Crystal & Symmetry & System & Method & Ionization energy [eV] \\
\hline
LiCeCu2P2 & - & (11-20) film, about 8 Å thick & hybrid DFT (HSE06) & 3.66 \\
Ge$_2$Bi$_2$Se$_5$ (010) & Cm & d$_{slab}$ = 11.5 Å & HSEsol & 5.12 \\
ZrSeTe & C2/m & sheet, 2 layers thick & r²SCAN+D3(BJ) & 5.11 \\
CuBi3O6 & P2/m & (110) surface, 6.3 Å film & vdW-DF2 & 5.34 \\
VNbO4 & C2/c & (010) surface, 10.0 Å film & hybrid DFT (HSE06) & 6.58 \\
B4PAsSb2 & R3m & (11-20) surface, 3.5 Å film & DFT (LDA) & 5.43 \\
TaMoReS6 & - & neutral S vacancy (next to 1 Re and 2 Ta) in a sheet, 27-atom cell & DFT (r2SCAN) & 5.73 \\
VCa$_3$N$_3$ (001) & Cmcm & d$_{slab}$ = 7.5 Å & hybrid DFT (HSE06) & 3.22 \\